Simulation summary

[r2SCAN] full-Heusler Co2FeIn: magnetization M = 1.38 μ_B/atom